compound & space group & case & method & remark & result \\
\hline
XeF$_4$ (xenon tetrafluoride) & #87 & at 4 GPa & rVV10 & - & hole conductivity effective mass (directional harmonic mean) 2.134 m_e; G$_{VRH}$ 19.71 GPa; Young's modulus (Voigt–Reuss–Hill average) 51.73 GPa; elastic stiffness coefficient c$_{11}$ 90.11 GPa; elastic stiffness coefficient c$_{12}$ 40.17 GPa \\
Ba$_3$MoO$_6$ & #12 & - & r²SCAN & - & hole conductivity effective mass (directional harmonic mean) 1.858 m_e \\
C$_4$H$_4$O$_2$ & #4 & at 0.5 GPa & SOGGA11 & doubtful & hole conductivity effective mass (directional harmonic mean) 3.681 m_e \\
K$_2$TlPO$_4$ & #44 & +0.75% biaxial strain in the (001) plane & GGA-PBEsol & doubtful & hole conductivity effective mass (directional harmonic mean) 1.344 m_e \\
C$_{48}$H$_{20}$I$_4$ & #2 & - & LDA & doubtful & hole conductivity effective mass (directional harmonic mean) 4.614 m_e \\
Pb3Be3S2Se4 & Cm & +1.5% uniaxial strain along [010] & r²SCAN & - & hole conductivity effective mass (directional harmonic mean) 0.629 m_e; median photon energy hν for optical transitions 4.823 eV; strain energy 1.087 meV atom⁻¹; uniaxial stress (+ tensile, − compressive) 0.943 GPa \\
GeSnSeTe & P63mc & - & rev-vdW-DF2 & doubtful: the gap is so narrow that the bands may be inverted & hole conductivity effective mass (directional harmonic mean) 0.412 m_e \\
Ba$_5$Sb$_2$OSe & #123 & - & GGA-PBEsol & - & hole conductivity effective mass (directional harmonic mean) 0.205 m_e; G$_{VRH}$ 21.42 GPa; Young's modulus (Voigt–Reuss–Hill average) 54.06 GPa; elastic stiffness coefficient c$_{11}$ 73.18 GPa; elastic stiffness coefficient c$_{12}$ 20.20 GPa \\
CH$_3$Cl$_3$Sn & #62 & at 2 GPa & vdW-DF-cx & doubtful & hole conductivity effective mass (directional harmonic mean) 1.317 m_e \\
C$_4$H$_6$O$_2$ & #43 & - & r²SCAN & doubtful & hole conductivity effective mass (directional harmonic mean) 4.606 m_e \\
CaSnTeO$_6$ & #149 & +2% uniaxial strain along [1-100] & SG4 & - & hole conductivity effective mass (directional harmonic mean) 3.518 m_e; strain energy 2.695 meV atom⁻¹; uniaxial stress (+ tensile, − compressive) 3.338 GPa \\
Ca$_2$CdPSb & #36 & +0.5% uniaxial strain along [100] & GGA-PBEsol & - & hole conductivity effective mass (directional harmonic mean) 0.475 m_e; strain energy 0.144 meV atom⁻¹; uniaxial stress (+ tensile, − compressive) 0.411 GPa \\